DFT results

compound  space group  functional  remark  result
YSbO4  I41/a  HISS  doubtful  hole mass (harmonic mean over directions) 1.315 m_e
MgCd2As2 (magnesium cadmium arsenide)  P-3m1  TASK  -  hole mass (harmonic mean over directions) 0.372 m_e
Zn3PI3  Pm  PBEsol  doubtful: two programs disagree under PBEsol  hole mass (harmonic mean over directions) 0.701 m_e
Ga4Al2BP7  R3m  LDA  -  hole mass (harmonic mean over directions) 0.254 m_e
DyNi2O6 (dysprosium nickel oxide)  P-31m  r2SCAN  -  hole mass (harmonic mean over directions) 3.528 m_e; largest spin moment on one atom 5.043 μB
intermetallic Sr2MgBi2  Cmc21  r²SCAN+SOC  -  hole mass (harmonic mean over directions) 0.177 m_e
InHgPSe  R3m  r2SCAN  doubtful: the gap is so narrow that the bands may be inverted  hole mass (harmonic mean over directions) 0.081 m_e
Ca2SiSe4  Ama2  LDA  -  hole mass (harmonic mean over directions) 1.060 m_e
Ag3SnF7 (silver tin fluoride)  Cm  r²SCAN+rVV10  doubtful  hole mass (harmonic mean over directions) 6.075 m_e
ordered Hg0.2Zn0.8Se0.2Te0.8  Cm  PBEsol  -  hole mass (harmonic mean over directions) 0.391 m_e
ordered BaS0.25Se0.75  Cmmm  r2SCAN  -  hole mass (harmonic mean over directions) 0.552 m_e
Sc2S2Te  Immm  LDA  -  hole mass (harmonic mean over directions) 0.261 m_e
ordered Mg0.5Zn0.5Se  R3m  r2SCAN  -  hole mass (harmonic mean over directions) 0.379 m_e
Cd6SSeTe4  P3m1  r2SCAN  -  hole mass (harmonic mean over directions) 0.266 m_e
Cs2PdH6 (cesium palladium hydride)  Fm-3m  PBEsol  doubtful  hole mass (harmonic mean over directions) 1.756 m_e
K2NaLiTeSe  I212121  r²SCAN+D4  doubtful  hole mass (harmonic mean over directions) 0.861 m_e